HSE gives W on Zn's site in ZnTe in F-43m a zero-phonon line energy E_ZPL for capture of an electron by the defect with charge +1 of 1.22 eV, a lattice reorganization energy λ (e⁻ capture, initial q = +1) of 0.21 eV, a ⟨ħω⟩ (e⁻ capture, initial q = +1) of 18 meV, a lower bound to the Huang-Rhys S factor for electron capture at a centre in charge state +1 of 11.4, a classical barrier for electron capture by multiphonon emission at a center of charge +1 of 1.25 eV and an emission peak energy for radiative electron capture in charge state +1 of 1.01 eV.
r2SCAN with HSE06 band edges gives C in an interstitial position in InAl7N8 in Cm (an ordered alloy) (remark: a lower state may be missing) a zero-phonon line energy E_ZPL for capture of an electron by the defect with charge +2 of 2.61 eV, a lattice reorganization energy λ (e⁻ capture, initial q = +2) of 1.44 eV, a ⟨ħω⟩ (e⁻ capture, initial q = +2) of 104 meV, a classical barrier for electron capture by multiphonon emission at a center of charge +2 of 0.24 eV and an emission linewidth at room temperature for electron capture by the +2 charge state of 0.93 eV.